Simulation summary

Crystal & Space group & Case & Theory & Remark & Result \\
\hline
PdSi & #198 & arsenic replacing silicon, 1-in-16 replacement & r2SCAN+rVV10 & doubtful: it includes the strain energy of another functional's geometry & substitutional energy 0.34 eV \\
NiZnS4 & P21/c & - & PBEsol & - & formation enthalpy -0.38 eV/atom \\
ordered InGa$_{0.5}$Al$_{0.5}$O$_3$ & P$\bar{6}$m2 & - & HSE06@PBE & - & theoretical maximum bandgap in the neighbourhood of the Fermi energy 3.169 eV; theoretical E$_{LUMO}$ − E$_{HOMO}$ 3.169 eV \\
F$_{6}$LaLu & #10 & hafnium replacing lanthanum, 1-in-4 replacement & r2SCAN & - & substitutional energy 3.60 eV \\